{"formula": "H interstitial in amorphous Sn-Zn-O (Sn:Zn = 1:2)", "case": "Fermi level at the conduction band minimum, against ½H2", "xc": "HSE06 (relaxed in HSE06)", "remark": "a learned potential made the glass; not checked against measurements", "standard deviation over samples of the formation energy at the most stable site (charge +1) [eV]": 0.11, "standard deviation over samples of the formation energy at the most stable site (charge -1, counting only the hydride at -1) [eV]": 0.21}
{"formula": "H interstitial in amorphous In-W-O (In:W = 5:1)", "case": "Fermi level at the conduction band minimum, against ½H2", "xc": "HSE06 (relaxed in HSE06)", "remark": "a learned potential made the glass; not checked against measurements; single trapped electrons weren't searched, and may be lower in hybrids", "standard deviation over samples of the formation energy at the most stable site (charge +1) [eV]": 0.15, "standard deviation over samples of the formation energy at the most stable site (charge -1, counting only the hydride at -1) [eV]": 0.05}